Calculated properties

| compound | space group | system | functional | result |
|---|---|---|---|---|
| LiO | Cmce, #64 | - | HSE | mean electron effective mass 1.00 m_e |
| IrAg₇ | Fm3̄m, #225 | - | r²SCAN | density of states within about 0.2 eV of the Fermi level 0.363 states/eV per atom |
| H₄CuO₂Cl₂ | Pmna, #53 | at 5 GPa | PBEsol0 | net magnetic moment 0.11 μB/atom |
| ordered In₀.₈Al₀.₂N | Cm, #8 | -1.5% biaxial strain in the (001) plane | GGA-PBEsol | volume 14.1 Å³/atom |